[r2SCAN] Hf12TlPbGe4C6 (P-6): volume = 16.5 Å³ per atom
[r2SCAN] Ag2Al6AsP3S4 (Pm): lightest principal electron mass = 0.33 mₑ, effective electron mass mn* in the direction of largest mass = 2.65 mₑ, energy of the next band above the CBM at the same k-point, relative to the CBM = 0.36 eV, minimum energy separation to the next conduction band for states near the CBM = 0.15 eV, abs(Ec↑ − Ec↓) = 0.00 eV, smallest principal effective mass of holes = 0.32 mₑ